First-principles data

According to r²SCAN, tetragonal SrHfO3 [I4/mcm] (-1.5% uniaxial strain along [110]) has an electron band mass of 0.63 m_e. At the SCAN+rVV10 level, trigonal BiGaWO6 [#149] shows an electron band mass of 0.71 m_e.